## tetragonal Zr3Sb4 (space group I4/mmm, No. 139), Si-on-Sb substitution (next to 4 Sb and 6 Zr), 5% Si substitution
r²SCAN results
average DOS within approximately ±0.4 eV of the Fermi level: 0.474 states/eV per atom

## monoclinic ZrTiSe4 (space group P2/m, No. 10), Bi-on-Se substitution (next to 2 Ti and 1 Zr), 25% Bi substitution
rVV10 results
average DOS within approximately ±0.4 eV of the Fermi level: 0.576 states/eV per atom

## YPb3 (space group Pm-3m), Ca substituting for Y, 25% Ca
r²SCAN results
average DOS within approximately ±0.4 eV of the Fermi level: 0.510 states/eV per atom

## trigonal Zr6GeSb2 (space group P31m, No. 157), neutral Sb vacancy defect, supercell size: 27 atoms
OFR2 results
average DOS within approximately ±0.4 eV of the Fermi level: 0.663 states/eV per atom

## hexagonal Mg2RhGa (space group P63/mmc, No. 194), Si-on-Ga substitution, 1 in every 8 substituted
optB88-vdW results
average DOS within approximately ±0.4 eV of the Fermi level: 0.480 states/eV per atom

## Pd3NiSi4 (space group Pm), Ge substituting for Si (site 2 of 4), 1 in 16
r²SCAN results
average DOS within approximately ±0.4 eV of the Fermi level: 0.281 states/eV per atom

## PtNi2Si3 (space group R3m)
HSE results
average DOS within approximately ±0.4 eV of the Fermi level: 0.330 states/eV per atom

## SrMgHg2Al2 (space group C2/m)
MS0 results
average DOS within approximately ±0.4 eV of the Fermi level: 0.379 states/eV per atom

## cubic Ni2CuSn (space group Fm-3m, No. 225)
SCAN results
average DOS within approximately ±0.4 eV of the Fermi level: 0.566 states/eV per atom

## trigonal CaPdIn (space group P31m, No. 157), Li-on-Pd substitution (next to 3 Ca and 6 In), 1 in every 9 substituted
DFT-LDA results
average DOS within approximately ±0.4 eV of the Fermi level: 0.496 states/eV per atom

## rhombohedral Mg2Pt3Si (space group R-3m, No. 166)
r²SCAN results
average DOS within approximately ±0.4 eV of the Fermi level: 0.248 states/eV per atom

## A-site-ordered perovskite YFe4Cu3O12, Ir-on-Fe substitution, 1 in every 8 substituted
DFT-LDA results
average DOS within approximately ±0.4 eV of the Fermi level: 0.599 states/eV per atom
spin polarisation in the vicinity of the Fermi level: -13.22 %
net spin magnetic moment per cell: 19.8 μB
largest single-site spin moment (m_max): 2.911 μB

## hexagonal Co7Ge4 (space group P-6m2, No. 187), Cu-on-Co substitution (site 1 of 4), 1 in every 21 substituted
GGA-PBEsol results
average DOS within approximately ±0.4 eV of the Fermi level: 1.130 states/eV per atom
spin polarisation in the vicinity of the Fermi level: -26.63 %
net spin magnetic moment per cell: 7.951 μB
largest single-site spin moment (m_max): 0.962 μB

## cubic CoPt3 (space group Pm-3m, No. 221), Mo-on-Pt substitution, 1 in every 24 substituted
GGA-PBEsol results
average DOS within approximately ±0.4 eV of the Fermi level: 1.250 states/eV per atom
spin polarisation in the vicinity of the Fermi level: -44.02 %
net spin magnetic moment per cell: 18.53 μB
largest single-site spin moment (m_max): 1.839 μB

## Heusler MnFe2Si, Bi-on-Fe substitution, 1 in every 16 substituted
GGA-PBEsol results
average DOS within approximately ±0.4 eV of the Fermi level: 0.889 states/eV per atom
spin polarisation in the vicinity of the Fermi level: 68.68 %
net spin magnetic moment per cell: 27.01 μB
largest single-site spin moment (m_max): 2.429 μB

## CaRuB (space group P4/nmm), neutral B vacancy, 24-atom cell
rSCAN results
average DOS within approximately ±0.4 eV of the Fermi level: 0.684 states/eV per atom

## trigonal TaSn2S2Se4 (space group P3m1, No. 156), N-on-S substitution (next to 3 Ta), 1 in every 8 substituted
mBEEF results
average DOS within approximately ±0.4 eV of the Fermi level: 0.236 states/eV per atom

## tetragonal TaPd9Zn2 (space group P4/mmm, No. 123)
BEEF-vdW results
average DOS within approximately ±0.4 eV of the Fermi level: 0.709 states/eV per atom

## orthorhombic Pt3Cu5 (space group Cmmm, No. 65), Li-on-Cu substitution (site 1 of 3), 1 in every 20 substituted
r2SCAN+SOC results
average DOS within approximately ±0.4 eV of the Fermi level: 0.638 states/eV per atom

## monoclinic RhSb3Se6S2 (space group C2/m, No. 12)
rev-vdW-DF2 results
average DOS within approximately ±0.4 eV of the Fermi level: 0.401 states/eV per atom
alloy formation enthalpy from the R-3m parent compounds RhSb3S8 and RhSb3Se8: 3.070 meV per atom

## tetragonal Mg4HfZrFe2Rh8 (space group I4/mmm, No. 139)
r²SCAN results
average DOS within approximately ±0.4 eV of the Fermi level: 0.257 states/eV per atom
spin polarisation in the vicinity of the Fermi level: 2.80 %
largest single-site spin moment (m_max): 3.429 μB

## body-centered cubic Nb
optB88-vdW results
average DOS within approximately ±0.4 eV of the Fermi level: 1.465 states/eV per atom

## tetragonal UNi2P2 (space group I4/mmm, No. 139), neutral P vacancy defect, supercell size: 25 atoms
DFT-LDA results
average DOS within approximately ±0.4 eV of the Fermi level: 1.381 states/eV per atom
spin polarisation in the vicinity of the Fermi level: 39.64 %
net spin magnetic moment per cell: 6.223 μB
largest single-site spin moment (m_max): 1.188 μB

## ZrMn6AlInSn4 (space group P-6m2)
BEEF-vdW results
average DOS within approximately ±0.4 eV of the Fermi level: 0.815 states/eV per atom
spin polarisation in the vicinity of the Fermi level: -24.87 %
largest single-site spin moment (m_max): 2.668 μB